ZnMgLi2Cl6 (R3) by r²SCAN + SOC → energy separation of the spin-split valence bands 25 meV, spin splitting of the conduction band 0.00 meV
Cd3BO7P (Pna2_1) by r²SCAN + SOC → energy separation of the spin-split valence bands 4 meV, spin splitting of the conduction band 0.00 meV
Na2Au2SeS (Amm2) by r²SCAN + SOC → energy separation of the spin-split valence bands 0.00 meV, spin-splitting coefficient αVB 0.11 eV Å, spin splitting of the conduction band 8 meV
marrite (PbAgAsS3) by r²SCAN + SOC → energy separation of the spin-split valence bands 0.00 meV, spin-splitting coefficient αVB 0.00 eV Å, spin splitting of the conduction band 0.00 meV, conduction band spin splitting parameter αc 0.00 eV Å
Nb2MgO6 (C2/m) by r²SCAN + SOC → energy separation of the spin-split valence bands 0.00 meV, spin-splitting coefficient αVB 0.00 eV Å, spin splitting of the conduction band 0.00 meV, conduction band spin splitting parameter αc 0.00 eV Å
NaLi5Br6 (C2/m) by r²SCAN + SOC → energy separation of the spin-split valence bands 0.00 meV, spin-splitting coefficient αVB 0.00 eV Å, spin splitting of the conduction band 0.00 meV, conduction band spin splitting parameter αc 0.00 eV Å
TaGaCa2O6 (C2/m) by r²SCAN + SOC → energy separation of the spin-split valence bands 0.00 meV, spin-splitting coefficient αVB 0.00 eV Å, spin splitting of the conduction band 0.00 meV, conduction band spin splitting parameter αc 0.00 eV Å
MgRaF4 (Cmc2_1) by r²SCAN + SOC → energy separation of the spin-split valence bands 0.00 meV, spin splitting of the conduction band 0.00 meV
Sr10P6O24S (P-3) by r²SCAN + SOC → energy separation of the spin-split valence bands 0.00 meV, spin-splitting coefficient αVB 0.00 eV Å, spin splitting of the conduction band 0.00 meV, conduction band spin splitting parameter αc 0.00 eV Å
PtSe2Br2 (C2/m) by r²SCAN + SOC → energy separation of the spin-split valence bands 0.00 meV, spin-splitting coefficient αVB 0.00 eV Å, spin splitting of the conduction band 0.00 meV, conduction band spin splitting parameter αc 0.00 eV Å
Au2ZnF8 (P4/mcc) by r²SCAN + SOC → energy separation of the spin-split valence bands 0.00 meV, spin-splitting coefficient αVB 0.00 eV Å, spin splitting of the conduction band 0.00 meV, conduction band spin splitting parameter αc 0.00 eV Å
TcPbO4Br (C2/m) by r²SCAN + SOC → energy separation of the spin-split valence bands 0.00 meV, spin-splitting coefficient αVB 0.00 eV Å, spin splitting of the conduction band 0.00 meV, conduction band spin splitting parameter αc 0.00 eV Å